First-principles data

When the reaction Si-C + HBr → Si-Br + H-C of one molecule with one Si-C bond in hydrogenated amorphous silicon carbonitride (SiCN:H) with 39% H (modelled as Si36N22C28H54) (at one 1.92 Å bond picked for a low transition state, with the attacked Si bonded to 2 N and 2 C, and the leaving C to 1 H and 3 Si at angles of 93°, 102° and 146° to the bond, in the product) is calculated with r2SCAN+rVV10 (remark: the glass is a bond-switching model), the distance between the attacked Si and the leaving C is 3.12 Å, the Si–Br_mol distance at the attacked Si is 2.29 Å, the distance of the transferred hydrogen atom from the molecule's bromine atom is 2.57 Å and the C(leaving)–H(transferred) distance is 1.08 Å.

When the reaction Si-CH3 + HF → Si-F + CH4 of one molecule with one Si-CH3 bond in porous organosilica glass (SiCOH) with Me/Si = 2/3 (simulation cell: Si₂₇C₁₈O₄₅H₅₄) (at one 1.84 Å bond picked for a low product, with the attacked Si bonded to 3 O and 1 C, and the leaving C to 3 H and 1 Si at angles of 109°, 111° and 113° to the bond, with the molecule beside it, before it reacts) is calculated with r2SCAN+rVV10 (remark: the glass is a bond-switching model), the distance between the attacked Si and the leaving C is 1.84 Å, the Si–F_mol distance at the attacked Si is 3.37 Å, the distance of the transferred hydrogen atom from the molecule's fluorine atom is 0.96 Å and the C(leaving)–H(transferred) distance is 3.75 Å.

We ran r2SCAN+rVV10 on the reaction Si-C + H2O → Si-OH + H-C of one molecule with one Si-C bond in hydrogenated amorphous SiC with 42 atomic percent hydrogen (simulated as Si₄₀C₄₄H₆₀) (at one 1.88 Å bond picked as typical, with the attacked Si bonded to 4 C, and the leaving C to 2 H and 2 Si at angles of 107°, 108° and 111° to the bond, in the product) (remark: the glass is a bond-switching model) and found that its distance between the attacked Si and the leaving C is 3.22 Å, its Si–O_mol distance at the attacked Si is 1.67 Å, its distance of the transferred hydrogen atom from the molecule's oxygen atom is 2.45 Å and its C(leaving)–H(transferred) distance is 1.08 Å.

We ran r2SCAN+rVV10 on the reaction Si-C + HF → Si-F + H-C of one molecule with one Si-C bond in amorphous silicon oxycarbide with 9% C and no H (modelled as Si42C10O64) (at one 1.98 Å bond picked for a low product, with the attacked Si bonded to 3 O and 1 C, and the leaving C to 4 Si at angles of 108°, 108° and 120° to the bond, with the molecule beside it, before it reacts) (remark: the glass is a bond-switching model) and found that its distance between the attacked Si and the leaving C is 1.98 Å, its Si–F_mol distance at the attacked Si is 5.30 Å, its distance of the transferred hydrogen atom from the molecule's fluorine atom is 0.96 Å and its C(leaving)–H(transferred) distance is 6.60 Å.